Simulation summary

At the r²SCAN+rVV10 level, the reaction NH3 → NH2* + H* (dissociative adsorption) on clean a-InGaZnO$_{4}$ slab (lateral cell size 1.16 nm²) (remark: one patch of a glass that a learned potential made; charges from the smooth valence density) shows a Bader charge on the reacting Zn atom in the transition state of 1.24 e, a Bader charge on the reacting O atom in the transition state of -1.26 e, a Bader charge on the reacting N atom in the transition state of -1.38 e and a Bader charge on the reacting H atom in the transition state of 0.65 e.
At the r²SCAN+rVV10 level, the ligand transfer O* + Hacnac → O-H* + acnac* (acnac = 4-iminopent-2-en-2-olate), which hands acnac to a top Zn atom (originally bonded to 3 O) on ZnO(10$\bar{1}$0) (wurtzite, P6_3mc, bare surface) (A = 1.34 nm² per surface cell) shows a Bader charge of the reacting Zn atom at the transition state of 1.33 e, a Bader charge of the reacting H atom at the transition state of 0.59 e and a Bader charge of the reacting N atom at the transition state of -1.26 e.